Compound, System, Theory, Remark, Result
clean Mo(110), "reaction MoF6 → MoF4* + F* + F* at a full inhibitor layer of (dimethylamino)trimethylsilane (bound by SiMe3(NMe2) → SiC5H14N* + ½ H2; 2.0 per nm²), less one molecule per cell,, 1.54 nm² periodic slab model", optB88-vdW//r²SCAN+rVV10, "not checked against measurements; from a constrained structure, not a true saddle", transition-state energy (relative to the separated reactants) -4.37 eV
non-crystalline SiO2 with 4.1 surface OH groups per square nanometer, "reaction O-H* + Mo(MeCp)(CO)2(NO) → O-Mo(CO)2(NO)* + MeCpH (Mo(MeCp)(CO)2(NO) = dicarbonyl(methylcyclopentadienyl)(nitrosyl)molybdenum) at a full inhibitor layer of bis(dimethylamino)dimethylsilane (bound by SiMe2(NMe2)2 + H* → SiC4H12N* + C2H7N; 2.1 per nm²), less one molecule per cell,, in-plane cell area 1.45 nm², pressure of the gas 10 Pa", transition-state theory on HSE06-D3(BJ)//r²SCAN+rVV10, not checked against measurements; a higher saddle may lie on the way; an unconfirmed saddle; one patch of a glass that a learned potential made; the reference layer relaxed to a lower form; the slab has a lower form; with estimated vibrations, Arrhenius activation energy of the reaction from the adsorbed state (250 °C) 1.75 eV; log10 of the rate constant of the reaction from the adsorbed state in s⁻¹ (250 °C) -4.9; log10 of the reverse rate constant in s⁻¹ (250 °C) 5.2; log10 of the reaction probability per collision (250 °C) -15.7
"amorphous Ta2O5 at an OH density of 4.7 per nm² with adsorbed Mo(cht)(CO)2*, formed by loss of CO from Mo(cht)(CO)3", "reaction Mo(cht)(CO)2* + H2 → MoH(CO)2(cht·H)* (with further changes of bonds), in-plane cell area 1.27 nm², pressure of the gas 10 Pa", transition-state theory on HSE06-D3(BJ)//r²SCAN+rVV10, not checked against measurements; a higher saddle may lie on the way; one patch of a glass that a learned potential made; other bonds change too; the slab has a lower form, log10 of the rate constant of the reaction from the adsorbed state in s⁻¹ (250 °C) -2.9
non-crystalline Al2O3 with 7.2 surface OH groups per square nanometer, "reaction O-H* + Ru(C6H6)(chd) → O-Ru(C6H6)(chd·H)* (Ru(C6H6)(chd) = (benzene)(1,3-cyclohexadiene)ruthenium), in-plane cell area 1.11 nm², pressure of the gas 10 Pa", transition-state theory on optB88-vdW//r²SCAN+rVV10, "r2SCAN+rVV10 missed its lab check on sticking probabilities; a lower path may exist; includes a surface proton's move; one patch of a glass that a learned potential made; other bonds change too; the product can fall back, so it assumes a further step that takes 1 s; the slab has a lower form", "log10 of the net rate per site in s⁻¹, ignoring competing reactions (150 °C) -1.1; log10 of the net rate per site in s⁻¹, ignoring competing reactions (250 °C) -3.8; log10 of the net rate per site in s⁻¹, ignoring competing reactions (350 °C) -5.6; log10 of the net rate per site in s⁻¹, ignoring competing reactions (450 °C) -7.0"